crystal  system  theory  remark  segregation energy from a substitutional site in bulk NiSi (negative if bound) (most stable site) [eV]
P_Si substitutional defect at the (101) twin boundary in MnP-type NiSi  one solute atom per 1.01 nm²  DFT (PBEsol)  not checked against measurements  -0.21